- amorphous In-Ga-Zn oxide (In:Ga:Zn = 4:1:1), O atom (bonded to 2 In and 2 Ga; 3.35 Å from the defect) at an O vacancy (charge +2; the missing O was bonded to 2 In and 2 Ga; nearest metals Ga at 2.2 Å, In at 2.3 Å, In at 2.5 Å, Ga at 2.8 Å and Zn at 3.3 Å): LAK on r2SCAN geometries (remark: such values missed their lab check; a learned potential made the glass; includes a lasting rearrangement of the glass) quadrupole coupling C_Q of ¹⁷O 3.69 MHz